CoTe2 (Pnnm): calculated and measured properties

Density
- calculated, DFT (PBEsol): 8.297 g/cm³
- calculated, DFT (LDA): 8.49 g/cm³
- measured: 8 g/cm³ (marcasite, from X-ray cell)